{"compound": "SrMn2P2", "space_group": "P-3m1", "method": "DFT-r2SCAN", "remark": "doubtful: it relaxed to a cell whose proportions differ from the given one's by over 8%", "total magnetic moment per atom [Bohr magnetons per atom]": 1.96}
{"compound": "Rb2V2Br3Cl3", "space_group": "Pm", "method": "DFT-PBEsol", "remark": "not the ground state; doubtful: two programs disagree under PBEsol", "total magnetic moment per atom [Bohr magnetons per atom]": 0.60}
{"compound": "MnAsSe4", "space_group": "P-1", "method": "DFT-HSE06", "total magnetic moment per atom [Bohr magnetons per atom]": 0.40}
{"compound": "YCo2Ag", "space_group": "P4/mmm", "method": "SCAN+rVV10", "remark": "doubtful: it relaxed to a cell whose proportions differ from the given one's by over 8%", "total magnetic moment per atom [Bohr magnetons per atom]": 0.65}
{"compound": "Ta2W3Mn", "space_group": "R-3m", "method": "PBEsol+SOC", "total magnetic moment per atom [Bohr magnetons per atom]": 0.17}
{"compound": "Co2MnAl", "space_group": "P4/mmm", "experiment": "Co2MnAl (B2/L21): saturation moment per atom 1 μB (spontaneous magnetisation at 4.2 or 5 K)", "method": "HSE12s", "total magnetic moment per atom [Bohr magnetons per atom]": 1.97}
{"compound": "Gd3YIr6Ga2", "space_group": "R3m", "method": "DFT-HSE06", "total magnetic moment per atom [Bohr magnetons per atom]": 1.77}
{"compound": "DyMn2Si2", "space_group": "I4/mmm", "experiment": "saturation moment per atom 1.31 μB (ThCr2Si2 type, powder, 4.2 K, at 20 kOe, Faraday method)", "method": "DFT-PBEsol", "total magnetic moment per atom [Bohr magnetons per atom]": 1.64}